Calculated properties

The band of the bend of OH bonded to Si (mixed with the Si-O stretch of OH bonded to Si; motion of the slab's own bonds; the 2nd highest in wavenumber of 3 such; one mode per cell) at the reacting site before the step Hf-O-H* + TiCl4 → Hf-O-TiCl3* + HCl (earlier: HfCl4 binds at O-H and loses Cl as HCl, then H2O replaces the grafted group's Cl with OH, releasing HCl (three times)) on hydroxylated α-cristobalite SiO₂(101) (single silanols, 4.9 OH/nm²) (1.6 nm² surface cell) was studied in r²SCAN+rVV10, where its proportion of the band due to the named motion equals 67 %.